hexagonal lanthanum sesquioxide, vacancy–vacancy complex (V_O–V_O), charge +1, spin 1/2, on the O site with 6 La at a mean 2.73 Å and the O site with 4 La at a mean 2.39 Å, about Cs symmetry, nucleus: La with 6 O at 2.33 to 2.74 Å, 6.69 Å from the atom with the most spin; DFT-HSE06 (remark: hardly checked against measurements for such a metal; the orbital term is left out, and may be large; the isotropic part lacks core polarization); ¹³⁹La isotropic hyperfine coupling constant 82.1 MHz; anisotropic ¹³⁹La hyperfine coupling constant b (A∥ = a + 2b) 14.6 MHz